Computed values

When orthorhombic AgO8ScTe2 (Cmmm, no. 65) is calculated with MACE-MPA-0 (machine-learned potential) (remark: without LO-TO splitting), the highest Γ-point phonon frequency is 614 cm^-1. We ran HSE06 on a (11-20) surface slab of C4Ti2VW (about 8 Å thick, with Ta for the outermost Ti) and found that its work function Φ is 4.3 eV. When a Zn substitutional on Cu (Zn(Cu)) in orthorhombic Cu2LaO4S2Sb2 (Fmmm, no. 69) (1 in 6) is calculated with HSE06 (remark: doubtful: it includes the strain energy of another functional's geometry), the substitutional energy is -1.3 eV. When a (010) surface slab of ClCs2HO (about 9 Å thick (on the ordered crystal's own axes)) is calculated with HISS, the CBM depth below vacuum is 0.9 eV. When a Gd substitutional on La (Gd(La)) (site 3 of 3) in tetragonal Cu4La4O4SSe3 (P4mm, no. 99) (1 in 8) is calculated with r²SCAN, the total magnetic moment per cell is 7 Bohr magnetons and the largest atomic spin magnetic moment is 6.912 Bohr magnetons. We ran HSE03+SOC on a (110)-oriented surface of tetragonal In2SSn (I-42d, no. 122) (4.4 Å film) and found that its CBM depth below vacuum is 3.5 eV. When Mg3PtPd (Cmcm) is calculated with r²SCAN, the mean density of states in a window of roughly ±0.2 eV centred on EF is 0.345 states/eV per atom. When MoW3Co2Ni8Cu2 (I4/mmm) is calculated with PBEsol, the mean density of states in a window of roughly ±0.4 eV centred on EF is 1.560 states/eV per atom, the spin polarization near EF is 0.72 %, the largest atomic spin magnetic moment is 0.029 Bohr magnetons and the energy of mixing ΔE_mix (reference states: W2CoNi4Cu and Mo2CoNi4Cu, both in space group P4/mmm) is 2.767 meV per atom. We ran r²SCAN on a neutral Ba vacancy in BaPt4In (F-43m) (24-atom cell) and found that its mean density of states in a window of roughly ±0.4 eV centred on EF is 0.581 states/eV per atom. We ran PBEsol on a (110)-oriented surface of orthorhombic Ag2BiSbSe4 (Imma, no. 74) (14.3 Å film) (remark: doubtful: the gap is so narrow that the bands may be crossed or inverted) and found that its calculated band gap is 0.0 eV. When neutral interstitial O (O(i)) in tetragonal AlMoRh2 (P4/mmm, no. 123) (32-atom cell, from the pure elements) is calculated with TM (remark: doubtful: it includes the strain energy of another functional's geometry), the energy of formation is 0.8 eV. We ran HSE06+D3(BJ) on the neutral S vacancy (V(S)) (site 4 of 7) in rhombohedral MoS7SeTa3 (R3m, no. 160) (36-atom cell) and found that its mean density of states in a window of roughly ±0.4 eV centred on EF is 0.358 states/eV per atom.